Calculated properties

orthorhombic Zr4PdAg in Cmmm was studied in GGA-PBEsol, where its θ_D from the mean sound velocity equals 287.3 K.
Within r²SCAN, orthorhombic CaSn2Se3 in Immm (shear strain of +0.75% between the [001] and [010] directions) (remark: doubtful: the cell may not be fully relaxed) is found to have a strain energy of 0.086 meV per atom and a shearing stress (τ) of 0.141 GPa.
Within GGA-PBEsol, monoclinic InAu2Sb in Pm is found to have a B_0 of 94 GPa.
cubic NaCaCdSb in F-43m was studied in SCAN+rVV10, where its ΔE_f equals -0.55 eV per atom.